a single Mg adatom at an A step (with a square microfacet) of Pd(111) by transition-state theory on r2SCAN+rVV10 with PBEsol's prefactor (remark: this method missed its lab check on barriers; the slab's magnetism may be an artefact) → rate constant k(25 °C) per path for terrace hops 1.4e+11 s⁻¹
a single Rh adatom at an A step (with a square microfacet) of Os(0001) by transition-state theory on PBEsol with r2SCAN+rVV10's prefactor (remark: the same calculation in r2SCAN+rVV10 missed its lab check on barriers) → rate constant k(25 °C) per path for terrace hops 250 s⁻¹, rate constant k(100 °C) per path for terrace hops 28000 s⁻¹, rate constant k(250 °C) per path for terrace hops 6.1e+06 s⁻¹, rate constant k(400 °C) per path for terrace hops 1.2e+08 s⁻¹
single Cu adatom at a square-microfacet (A-type) step on the Re(0001) surface by transition-state theory on RPBE with r2SCAN+rVV10's prefactor (remark: the same calculation in r2SCAN+rVV10 missed its lab check on barriers; only a scale, as the barrier is under 3 kT) → rate constant k(400 °C) per path for terrace hops 1.7e+11 s⁻¹
single Co adatom at a square-microfacet (A-type) step on the Rh(111) surface by transition-state theory on PBEsol (remark: the same calculation in r2SCAN+rVV10 missed its lab check on barriers) → rate constant k(25 °C) per path for terrace hops 4.3e+08 s⁻¹, rate constant k(100 °C) per path for terrace hops 2.6e+09 s⁻¹, rate constant k(250 °C) per path for terrace hops 2e+10 s⁻¹, rate constant k(400 °C) per path for terrace hops 6.2e+10 s⁻¹
a single Zr adatom at an A step (with a square microfacet) of Pt(111) by transition-state theory on RPBE with PBEsol's prefactor (remark: the same calculation in r2SCAN+rVV10 missed its lab check on barriers; the adatom is metastable, as it's lower once it enters or rearranges the surface) → rate constant k(25 °C) per path for terrace hops 1.6e+10 s⁻¹, rate constant k(100 °C) per path for terrace hops 4.6e+10 s⁻¹
a single Hf adatom at a close-packed step of Ta(110) by transition-state theory on r2SCAN+rVV10 with PBEsol's prefactor (remark: this method missed its lab check on barriers; the program warned about an electronic state; the slab's magnetism may be an artefact) → rate constant k(25 °C) per path for terrace hops 3.6e+06 s⁻¹, rate constant k(100 °C) per path for terrace hops 4.7e+07 s⁻¹, rate constant k(250 °C) per path for terrace hops 8.9e+08 s⁻¹, rate constant k(400 °C) per path for terrace hops 4.6e+09 s⁻¹
single In adatom at a square-microfacet (A-type) step on the Ag(111) surface by transition-state theory on RPBE with r2SCAN+rVV10's prefactor (remark: the same calculation in r2SCAN+rVV10 missed its lab check on barriers; only a scale, as the barrier is under 3 kT) → rate constant k(25 °C) per path for terrace hops 3e+11 s⁻¹, rate constant k(100 °C) per path for terrace hops 3.7e+11 s⁻¹, rate constant k(250 °C) per path for terrace hops 4.8e+11 s⁻¹, rate constant k(400 °C) per path for terrace hops 5.6e+11 s⁻¹
lone Ru adatom on stepped Hf(0001) at the B step (triangular microfacet) by transition-state theory on PBEsol (remark: the same calculation in r2SCAN+rVV10 missed its lab check on barriers; the adatom is metastable, as it's lower once it enters or rearranges the surface) → rate constant k(25 °C) per path for terrace hops 4.9e+07 s⁻¹, rate constant k(100 °C) per path for terrace hops 4.5e+08 s⁻¹, rate constant k(250 °C) per path for terrace hops 5.8e+09 s⁻¹, rate constant k(400 °C) per path for terrace hops 2.4e+10 s⁻¹
lone Sb adatom on stepped Ru(0001) at the B step (triangular microfacet) by transition-state theory on RPBE with PBEsol's prefactor (remark: the same calculation in r2SCAN+rVV10 missed its lab check on barriers) → rate constant k(25 °C) per path for terrace hops 4.4e+08 s⁻¹, rate constant k(100 °C) per path for terrace hops 2.4e+09 s⁻¹, rate constant k(250 °C) per path for terrace hops 1.6e+10 s⁻¹, rate constant k(400 °C) per path for terrace hops 4.6e+10 s⁻¹
a single Ni adatom at a close-packed step of Cu(100) by transition-state theory on r2SCAN+rVV10 (remark: this method missed its lab check on barriers) → rate constant k(25 °C) per path for terrace hops 18 s⁻¹, rate constant k(100 °C) per path for terrace hops 3400 s⁻¹, rate constant k(250 °C) per path for terrace hops 1.4e+06 s⁻¹, rate constant k(400 °C) per path for terrace hops 3.8e+07 s⁻¹
lone Al adatom on stepped Zn(0001) at the B step (triangular microfacet) by transition-state theory on RPBE with r2SCAN+rVV10's prefactor (remark: the same calculation in r2SCAN+rVV10 missed its lab check on barriers; the adatom is metastable, as it's lower once it enters or rearranges the surface; probably depends on the cell's size; the prefactor is assumed, and may be tenfold off) → rate constant k(25 °C) per path for terrace hops 6.9e+10 s⁻¹, rate constant k(100 °C) per path for terrace hops 1.5e+11 s⁻¹
lone Al adatom on stepped Mg(0001) at the B step (triangular microfacet) by transition-state theory on r2SCAN+rVV10 (remark: this method missed its lab check on barriers; the adatom is metastable, as it's lower once it enters or rearranges the surface; only a scale, as the barrier is under 3 kT) → rate constant k(25 °C) per path for terrace hops 1.2e+12 s⁻¹, rate constant k(100 °C) per path for terrace hops 1.3e+12 s⁻¹, rate constant k(250 °C) per path for terrace hops 1.5e+12 s⁻¹, rate constant k(400 °C) per path for terrace hops 1.6e+12 s⁻¹
lone Ti adatom on stepped Co(0001) at the B step (triangular microfacet) by transition-state theory on RPBE (remark: the same calculation in r2SCAN+rVV10 missed its lab check on barriers; the search for paths was incomplete) → rate constant k(25 °C) per path for terrace hops 5.4e+09 s⁻¹, rate constant k(100 °C) per path for terrace hops 1.9e+10 s⁻¹, rate constant k(250 °C) per path for terrace hops 7.9e+10 s⁻¹
single Bi adatom at a square-microfacet (A-type) step on the Au(111) surface by transition-state theory on r2SCAN+rVV10 (remark: this method missed its lab check on barriers; only a scale, as the barrier is under 3 kT) → rate constant k(400 °C) per path for terrace hops 1.3e+11 s⁻¹
single Pd adatom at a close-packed step of V(110) by transition-state theory on r2SCAN+rVV10 with PBEsol's prefactor (remark: this method missed its lab check on barriers) → rate constant k(25 °C) per path for terrace hops 830000 s⁻¹, rate constant k(100 °C) per path for terrace hops 1.5e+07 s⁻¹, rate constant k(250 °C) per path for terrace hops 4.3e+08 s⁻¹, rate constant k(400 °C) per path for terrace hops 2.7e+09 s⁻¹
lone Sb adatom on stepped Al(111) at the B step (triangular microfacet) by transition-state theory on RPBE with r2SCAN+rVV10's prefactor (remark: the same calculation in r2SCAN+rVV10 missed its lab check on barriers) → rate constant k(25 °C) per path for terrace hops 7.4e+08 s⁻¹, rate constant k(100 °C) per path for terrace hops 3.6e+09 s⁻¹, rate constant k(250 °C) per path for terrace hops 2.2e+10 s⁻¹, rate constant k(400 °C) per path for terrace hops 6.1e+10 s⁻¹
single Ag adatom at a close-packed step of Ni(100) by transition-state theory on RPBE (remark: the same calculation in r2SCAN+rVV10 missed its lab check on barriers) → rate constant k(25 °C) per path for terrace hops 9.1e+06 s⁻¹, rate constant k(100 °C) per path for terrace hops 1.1e+08 s⁻¹, rate constant k(250 °C) per path for terrace hops 1.8e+09 s⁻¹, rate constant k(400 °C) per path for terrace hops 8.4e+09 s⁻¹